Computed values

DFT-PBEsol gives CuTi2Ge in P4/mmm, #123 (+0.5% isotropic strain within the (001) plane) (remark: without LO-TO splitting) a highest phonon wavenumber at q = 0 (without LO–TO splitting) of 325 1/cm.